SnGe11Si4 in P1, neutral Ge vacancy (site 4 of 11), 32-atom cell
functional: WC
density of states N(E) averaged over approximately EF ± 0.4 eV: 0.161 states/eV per atom

tetragonal Ti2ZnSn intermetallic in I4/mmm, zirconium on the titanium site, 1 in 18
functional: PBEsol
density of states N(E) averaged over approximately EF ± 0.4 eV: 0.784 states/eV per atom

CsCl-type CoAl
functional: mBEEF
density of states N(E) averaged over approximately EF ± 0.4 eV: 0.449 states/eV per atom

AuAg5In2 in Pbam, Li substituting for Ag (site 3 of 3), 1 in 20
functional: r2SCAN
density of states N(E) averaged over approximately EF ± 0.4 eV: 0.277 states/eV per atom

rock-salt GaTe in Fm-3m, Au substituting for Ga, 1 in 16
functional: r2SCAN
density of states N(E) averaged over approximately EF ± 0.4 eV: 0.356 states/eV per atom

D88 Zr5Si3, chromium on the zirconium site (8-fold site), 1 in 20
functional: HSE06
density of states N(E) averaged over approximately EF ± 0.4 eV: 0.418 states/eV per atom

cubic Ag3AsO4 in P-43n
functional: HISS
density of states N(E) averaged over approximately EF ± 0.4 eV: 0.000 states/eV per atom

Mn3Fe4 in Fmm2, Co substituting for Mn (next to 2 Fe and 6 Mn), 16.7% Co
functional: MVS
remark: doubtful: the cells may be in different spin or electronic states, so their differences needn't come from the stated change
density of states N(E) averaged over approximately EF ± 0.4 eV: 0.853 states/eV per atom
spin polarisation near the Fermi level: -30.84 %
total spin magnetic moment of the cell: 39.05 μ_B
maximum site-projected spin moment: 3.301 μ_B

trigonal NbMn8Ru3 intermetallic in P3m1, neutral ruthenium-on-manganese antisite defect (site 2 of 4), 36-atom cell
functional: SCAN+rVV10
density of states N(E) averaged over approximately EF ± 0.4 eV: 1.033 states/eV per atom

antiperovskite Ca3TlN, neutral calcium-on-thallium antisite defect, 40-atom cell
functional: rMS-RPBEl
remark: doubtful
density of states N(E) averaged over approximately EF ± 0.4 eV: 0.597 states/eV per atom

orthorhombic Ti3AuC (titanium gold carbide) in Cmcm, neutral gold-site vacancy, 30-atom cell
functional: PBEsol
density of states N(E) averaged over approximately EF ± 0.4 eV: 0.803 states/eV per atom

trigonal Y6RuIn2 intermetallic in P31m
functional: PBEsol
density of states N(E) averaged over approximately EF ± 0.4 eV: 1.216 states/eV per atom

Sc6Al2O in Fm-3m
functional: WC
density of states N(E) averaged over approximately EF ± 0.4 eV: 0.958 states/eV per atom

rhombohedral V3InO6 (vanadium indium oxide) in R3
functional: r2SCAN
density of states N(E) averaged over approximately EF ± 0.4 eV: 0.374 states/eV per atom
spin polarisation near the Fermi level: 100 %
maximum site-projected spin moment: 1.923 μ_B
ΔE_mix vs. R-3c In2O3 and R-3c V2O3: 47.06 meV atom⁻¹

cubic TiTaNbIr intermetallic in F-43m, neutral tantalum-site vacancy, 32-atom cell
functional: r2SCAN-L
density of states N(E) averaged over approximately EF ± 0.4 eV: 0.856 states/eV per atom

tetragonal Be2Nb3 intermetallic in P4/mbm
functional: HSE12
density of states N(E) averaged over approximately EF ± 0.4 eV: 0.691 states/eV per atom

monoclinic Hf2CoSi2 (hafnium cobalt silicide) in C2/m
functional: HSE12s
density of states N(E) averaged over approximately EF ± 0.4 eV: 0.439 states/eV per atom

La6Ir2CoAu in R3, Mn substituting for Ir (next to 1 Co and 6 La), 1 in 6
functional: r2SCAN
density of states N(E) averaged over approximately EF ± 0.4 eV: 0.855 states/eV per atom
spin polarisation near the Fermi level: -5.42 %
total spin magnetic moment of the cell: 3.145 μ_B
maximum site-projected spin moment: 3.953 μ_B

orthorhombic La5NiTe2 (lanthanum nickel telluride) in Pbam
functional: r2SCAN
density of states N(E) averaged over approximately EF ± 0.4 eV: 1.104 states/eV per atom

monoclinic Sc4AsSbBi2 in P2/m, neutral scandium-site vacancy (next to 2 As, 3 Bi and 1 Sb), 32-atom cell
functional: HSE06
density of states N(E) averaged over approximately EF ± 0.4 eV: 0.223 states/eV per atom

trigonal RbNaHgF6 (rubidium sodium mercury fluoride) in P312, neutral fluorine-site vacancy, 27-atom cell
functional: r2SCAN
remark: doubtful: the average over energy may be far from the value at the Fermi level itself, and can even change the other way
density of states N(E) averaged over approximately EF ± 0.4 eV: 0.514 states/eV per atom

Ca2Pd6Sb3 in P31m, Bi substituting for Sb, 1 in 9
functional: r2SCAN
density of states N(E) averaged over approximately EF ± 0.4 eV: 0.356 states/eV per atom

rhombohedral Ag6InGa8 intermetallic in R-3, neutral gallium-on-silver antisite defect, 30-atom cell
functional: TM
density of states N(E) averaged over approximately EF ± 0.4 eV: 0.298 states/eV per atom

CoPtPdNi in I-4m2, neutral Ni-on-Pt antisite, 32-atom cell
functional: v2-sregTM
density of states N(E) averaged over approximately EF ± 0.4 eV: 1.056 states/eV per atom
spin polarisation near the Fermi level: -56.62 %
total spin magnetic moment of the cell: 26.91 μ_B
maximum site-projected spin moment: 1.957 μ_B

trigonal Zr3AlCN in P-3m1
functional: optB88-vdW
density of states N(E) averaged over approximately EF ± 0.4 eV: 0.384 states/eV per atom

triclinic Hf2Nb2C3 (hafnium niobium carbide) in P-1, neutral niobium self-interstitial, 35-atom cell
functional: r2SCAN
density of states N(E) averaged over approximately EF ± 0.4 eV: 0.335 states/eV per atom

hexagonal Hf4C2SiGe in P-6m2
functional: WC
density of states N(E) averaged over approximately EF ± 0.4 eV: 0.349 states/eV per atom

monoclinic Mg2Au3Ag4 intermetallic in C2/m, neutral gold-on-magnesium antisite defect, 36-atom cell
functional: r2SCAN
density of states N(E) averaged over approximately EF ± 0.4 eV: 0.261 states/eV per atom

L12 TiIr3, palladium on the iridium site, 1 in 24
functional: vdW-DF
density of states N(E) averaged over approximately EF ± 0.4 eV: 0.729 states/eV per atom

orthorhombic Ta3GeN in Cmcm, bismuth on the germanium site, 1 in 6
functional: TM
density of states N(E) averaged over approximately EF ± 0.4 eV: 0.436 states/eV per atom

Ba2NiAuAs2 in P-6m2
functional: r2SCAN
density of states N(E) averaged over approximately EF ± 0.4 eV: 0.530 states/eV per atom

NbCoAl5 in P4/mmm, Fe substituting for Co, 1 in 4
functional: MS-B86bl
density of states N(E) averaged over approximately EF ± 0.4 eV: 0.481 states/eV per atom